First-principles data

HSE06 predicts that a Fe-on-Cu substitution in 2H-ScCuO2 (P6_3/mmc, #194) (1 out of 8) has a total magnetization of the cell of 3 μB and a largest atomic spin magnetic moment of 2.760 μB. PBEsol predicts that a neutral K monovacancy (14-fold site) in K2Li2SSe (P4mm, #99) (periodic cell with 24 atoms) (remark: doubtful: the moment doesn't fit the electron count, so bands are partly filled on this k-mesh) has a total magnetization of the cell of 0.556 μB and a largest atomic spin magnetic moment of 0.073 μB. r²SCAN predicts that Zr substituting for Nb (4-fold site) in NaNb3O8 (Pmmn) (1 in 12) has a total magnetization of the cell of 1 μB and a largest atomic spin magnetic moment of 0.396 μB. vdW-DF-C09 predicts that an As-on-O substitution (2-fold site) in orthorhombic V2O5 (Pmmn, #59) (1 out of 20) has a total magnetization of the cell of 5 μB and a largest atomic spin magnetic moment of 0.909 μB. PBEsol gives a neutral K monovacancy in K2TeBr4I2 (I4/m, #87) (periodic cell with 36 atoms) (remark: doubtful) a total magnetization of the cell of 0.000 μB and a largest atomic spin magnetic moment of 0.000 μB. r2SCAN+D3(BJ)-ATM gives a Sb-on-Mg substitution in calcium titanate-type MgAl2O4 (1 out of 10) a total magnetization of the cell of 1 μB and a largest atomic spin magnetic moment of 0.205 μB. PBEsol gives a neutral Ti antisite on the Ge site in TiIrCoGe (I-4m2, #119) (periodic cell with 32 atoms) (remark: doubtful: the moment doesn't fit the electron count, so bands are partly filled on this k-mesh) a total magnetization of the cell of 0.836 μB and a largest atomic spin magnetic moment of 0.238 μB. PBEsol+SOC gives a Co-on-Ta substitution in cubic perovskite KTaO3 (1 out of 8) (remark: doubtful: the moment doesn't fit the electron count, so bands are partly filled on this k-mesh) a total magnetization of the cell of 3.09 μB, a largest atomic spin magnetic moment of 1.822 μB and a highest atom-resolved orbital moment m_L in absolute value of 0.076 μB. PBEsol gives a W-on-Mn substitution in MnPdO4 (P-1, #2) (1 out of 6) (remark: doubtful: the moment doesn't fit the electron count, so bands are partly filled on this k-mesh) a total magnetization of the cell of 2.697 μB and a largest atomic spin magnetic moment of 2.298 μB. PBEsol predicts that a vanadium-on-Hg substitution (site 5 of 7) in Hg7Se2Te5 (P1, #1) (1 out of 14) (remark: doubtful: the moment doesn't fit the electron count, so bands are partly filled on this k-mesh) has a total magnetization of the cell of 2.778 μB and a largest atomic spin magnetic moment of 2.093 μB. revPBE0 predicts that a neutral Ti antisite on the Ca site in Ca6TiO8 (Fm-3m, #225) (periodic cell with 30 atoms) has a total magnetization of the cell of 2 μB and a largest atomic spin magnetic moment of 0.918 μB. r²SCAN gives a neutral H monovacancy in BaHBr2 (P2/m, #10) (periodic cell with 32 atoms) a total magnetization of the cell of 1 μB and a largest atomic spin magnetic moment of 0.876 μB. PBEsol predicts that a neutral Ti monovacancy in Mg2HfTiN4 (P2/m, #10) (periodic cell with 32 atoms) has a total magnetization of the cell of 2.026 μB and a largest atomic spin magnetic moment of 0.285 μB. TASK gives Fe substituting for Al in AgAlTe2 (I-42d) (1 in 8) a total magnetization of the cell of 4.999 μB and a largest atomic spin magnetic moment of 3.763 μB. r2SCAN+rVV10 predicts that a Pb-on-Ag substitution in RbAgZnSe2 (C2/m, #12) (1 out of 6) has a total magnetization of the cell of 1 μB and a largest atomic spin magnetic moment of 0.306 μB. PBEsol gives a neutral Zn self-interstitial in Be2Zn5S4Se3 (R3m, #160) (periodic cell with 56 atoms) (remark: doubtful) a total magnetization of the cell of 0.196 μB and a largest atomic spin magnetic moment of 0.045 μB. SOGGA predicts that a neutral Ba monovacancy (8-fold site) in Ba6Ni5O15 (R32, #155) (periodic cell with 26 atoms) has a total magnetization of the cell of 2 μB and a largest atomic spin magnetic moment of 0.995 μB. r²SCAN predicts that a Br-on-O substitution (site 3 of 3) in MgSeO4 (Pnma, #62) (1 out of 32) has a total magnetization of the cell of 1 μB and a largest atomic spin magnetic moment of 0.329 μB. PBEsol gives Sr substituting for Gd in hexagonal Gd2O3 (P-3m1) (1 in 12) a total magnetization of the cell of 76 μB and a largest atomic spin magnetic moment of 6.825 μB. LDA predicts that a neutral Br vacancy in CsInBr2 (C2/c) (32-atom cell) has a total magnetization of the cell of 1 μB and a largest atomic spin magnetic moment of 0.472 μB. LDA+U gives a W-on-vanadium substitution in tetragonal zircon BiVO4 (I4_1/amd, #141) (x_W = 12.5%) a total magnetization of the cell of 1 μB and a largest atomic spin magnetic moment of 0.871 μB. HLE17 predicts that a Zr-on-vanadium substitution in Ca2VO3 (C2/m, #12) (1 out of 8) (remark: doubtful) has a total magnetization of the cell of 15 μB and a largest atomic spin magnetic moment of 2.711 μB. PBEsol gives a Sb-on-Te substitution (site 1 of 5) in Mg2Cd2ZnTe5 (Cm, #8) (1 out of 15) (remark: doubtful: the moment doesn't fit the electron count, so bands are partly filled on this k-mesh) a total magnetization of the cell of 0.555 μB and a largest atomic spin magnetic moment of 0.127 μB. vdW-DF2 predicts that a Re-on-Sr substitution in Sr2SnO4 (P4_2/ncm, #138) (1 out of 8) has a total magnetization of the cell of 3 μB and a largest atomic spin magnetic moment of 2.198 μB. PBEsol+SOC gives a neutral H monovacancy in γ-H4NI (periodic cell with 48 atoms) a total magnetization of the cell of 0.983 μB, a largest atomic spin magnetic moment of 0.334 μB and a highest atom-resolved orbital moment m_L in absolute value of 0.078 μB. optB88-vdW+U predicts that a neutral H interstitial in Mo3VS6Se2 (P-6m2) (36-atom cell) has a total magnetization of the cell of 2 μB and a largest atomic spin magnetic moment of 0.812 μB. r²SCAN predicts that a neutral Na monovacancy (site 2 of 3) in Na5NpO6 (C2/m, #12) (periodic cell with 36 atoms) has a total magnetization of the cell of 1 μB and a largest atomic spin magnetic moment of 0.098 μB. PBEsol predicts that S substituting for O in Cs4RuO4 (I4/m) (1 in 16) (remark: not the ground state) has a total magnetization of the cell of 8 μB and a largest atomic spin magnetic moment of 1.053 μB. r²SCAN predicts that a Ge-on-Cu substitution in 3R β-CuCNS (1 out of 16) has a total magnetization of the cell of 1 μB and a largest atomic spin magnetic moment of 0.130 μB. r2SCAN+D3(BJ) gives a neutral K monovacancy in KSO4 (P-1, #2) (periodic cell with 24 atoms) a total magnetization of the cell of 1 μB and a largest atomic spin magnetic moment of 0.354 μB. PBEsol predicts that a P-on-O substitution (site 9 of 9) in Ba2V3O9 (P2_1, #4) (1 out of 18) has a total magnetization of the cell of 1 μB and a largest atomic spin magnetic moment of 0.597 μB. LDA gives a neutral Ga antisite on the P site in Ga4Al2PAs5 (R3, #146) (periodic cell with 48 atoms) (remark: doubtful) a total magnetization of the cell of 0.000 μB.